Simulation summary

## amorphous InGaZnO4 (cooled at 270 K/ps), Ga atom (bonded to 4 O; 3.94 Å from the defect) at an O vacancy (charge 0; the missing O was bonded to 2 In and 1 Ga; nearest metals In at 1.7 Å, In at 1.8 Å, Ga at 2.4 Å, Ga at 3.5 Å and In at 3.7 Å)
LAK on r²SCAN geometries results
remark: such values missed their lab check; a learned potential made the glass; includes a lasting rearrangement of the glass; the sign means little, as η is near 1
nuclear quadrupole coupling constant C_Q of ⁷¹Ga: -9.7 MHz